{"formula": "MgNiO2", "sg": "#74", "xc": "r2SCAN+U", "largest atomic moment [μB]": 1.66, "magnetisation [T]": 0.00, "lead of parallel spins over the best other order [meV per magnetic atom]": -107}
{"formula": "Mn2HfO6", "sg": "#162", "xc": "r2SCAN+U", "largest atomic moment [μB]": 2.57, "magnetisation [T]": 0.00, "lead of parallel spins over the best other order [meV per magnetic atom]": -2}